Formula	Symmetry	Method	Result
Tl2Pd3(P2O7)2	Imma, no. 74	DFT-r2SCAN	closest P–O contact distance 1.52 Å; closest Pd–O contact distance 2.01 Å; closest Tl–O contact distance 2.93 Å
Sr2AgSi	P21/m, no. 11	DFT-r2SCAN	closest Ag–Si contact distance 2.67 Å; closest Sr–Ag contact distance 3.15 Å
K2NiI2Br2	Fmmm, no. 69	r2SCAN+U+rVV10	closest Ni–Br contact distance 2.46 Å; closest Ni–I contact distance 2.68 Å; closest K–Br contact distance 3.30 Å
VPd9Ga2	P4/mmm, no. 123	DFT-r2SCAN	closest Pd–Ga contact distance 2.71 Å; distance between nearest palladium atoms 2.71 Å; closest V–Pd contact distance 2.71 Å